* CsInI2 (space group P-3m1), (10-10) slab, slab thickness = 13.4 Å: PBE E_vac − E_CBM 2.65 eV
* MnRh (space group Pm-3m), (110) slab, slab thickness = 8.5 Å: PW91 total magnetic moment per atom 2.06 μB/atom
* MnFe3B2 (space group Fmm2), (110) slab, slab thickness = 3.5 Å: LDA average nearest-neighbor distance ⟨d_NN⟩ 1.973 Å, slab thickness between the outermost nuclei 2.548 Å, shortest nearest-neighbor distance 1.824 Å
* ZrPtSi (space group F-43m), (110) slab, slab thickness = 4.3 Å: PBE workfunction 3.47 eV